Mo(CO)6 adsorbed on β-Si3N4(0001) with 6.0 Si-H/nm² and 6.0 NH/nm² (1.50 nm² periodic slab model) was studied in r2SCAN+rVV10 (remark: not checked against measurements), where its molecular adsorption energy (negative if bound) equals -0.47 eV. Trimethylamine adsorbed on clean Ru(0001) (1.01 nm² periodic slab model) was studied in optB88-vdW//r2SCAN+rVV10 (remark: not checked against measurements), where its molecular adsorption energy (negative if bound) equals -1.32 eV. RuO4 adsorbed on a full inhibitor layer of 2,2,6,6-tetramethyl-3,5-heptanedione (enol) (bound by Hthd + OH* → C11H19O2* + H2O; 1.4 per nm²), less one molecule per cell, on amorphous SiO2 surface with an OH density of 4.1 nm⁻² (1.45 nm² periodic slab model) was studied in r2SCAN+rVV10 (remark: not checked against measurements; one patch of a glass that a learned potential made; the slab has a lower form), where its molecular adsorption energy (negative if bound) equals -0.61 eV. Within optB88-vdW//r2SCAN+rVV10, MoF6 adsorbed on bare a-Al2O3 (1.11 nm² periodic slab model) (remark: not checked against measurements; one patch of a glass that a learned potential made; the adsorbed molecule has a nearly broken bond) is found to have a molecular adsorption energy (negative if bound) of -2.32 eV. Tetrakis(dimethylamido)hafnium adsorbed on a full inhibitor layer of CF3COOH (bound by CF3COOH → C2OF3* + O* + ½ H2; 3.4 per nm²) on clean W(110) (1.48 nm² periodic slab model) was studied in r2SCAN+rVV10 (remark: not checked against measurements; the adsorbed precursor is ionized, so this holds only at about one per cell), where its molecular adsorption energy (negative if bound) equals -1.31 eV. Within optB88-vdW//r2SCAN+rVV10, trimethylaluminium adsorbed on amorphous HfO2 surface with an OH density of 6.7 nm⁻² (1.19 nm² periodic slab model) (remark: not checked against measurements; one patch of a glass that a learned potential made) is found to have a molecular adsorption energy (negative if bound) of -1.59 eV. Bis(ethylcyclopentadienyl)ruthenium adsorbed on a full inhibitor layer of trichloro(propyl)silane (bound by Si(nPr)Cl3 → SiC3H7Cl2* + Cl*; 2.0 per nm²), less one molecule per cell, on clean Cu(111) (1.48 nm² periodic slab model) was studied in optB88-vdW//r2SCAN+rVV10 (remark: not checked against measurements), where its molecular adsorption energy (negative if bound) equals -1.39 eV.